Simulation summary

1. AlCdSbS (Pmn2$_{1}$, No. 31): G₀W₀@r2SCAN computed difference between the direct and fundamental G0W0 band gaps without excitonic effects 0.02 eV
2. AlCuNi (Cmcm, No. 63): r2SCAN net spin moment 0.00 Bohr magnetons per atom
3. trigonal TbAl<sub>2</sub>Ge<sub>2</sub> (P-3m1): r2SCAN+rVV10 smallest principal plasma frequency 1.86 eV, ω$_{p}$ (maximum over directions) 5.83 eV, a-axis plasma energy ħω_p 5.83 eV, b-axis plasma energy ħω_p 5.83 eV, Drude plasma frequency for E ∥ c 1.86 eV, rms Fermi velocity 8.18 10⁵ m/s
4. BaCu2GeSe4 (P3121): DD-RSH-CAM with spin-orbit coupling computed DD-RSH-CAM direct–fundamental gap difference E$_{g}$,dir − E$_{g}$ 0.14 eV
5. MgCrVO4 (Imma): HSE06 computed direct band gap 3.00 eV
6. PdCs$_{3}$F$_{5}$ (P4/mbm, No. 127): r2SCAN+rVV10 modulus of rigidity 9 GPa, modulus of elasticity 25 GPa
7. Zr3TiN4 (Cmmm): r2SCAN bulk modulus B$_{0}$ 265 GPa
8. Sr12Al14O33 (I-4): HSE06 computed direct band gap 2.92 eV, density ρ 3.48 g/cm3, ΔE vs. competing phases 11 meV/atom